clean β-Si3N4(10-10) slab, B atom (in BCl2; bonded to 2 Cl, and to N of the surface) of reacted BCl3 (split into BCl2 (on N) and Cl (on Si)), adsorbed at an areal density of 0.76/nm² by r2SCAN ΔSCF on r2SCAN+rVV10 geometries (remark: not checked against measurements; other products may be lower) -> B 1s BE shift, initial-state part (reference: B bonded to 3 Cl in gas-phase BCl3) -0.56 eV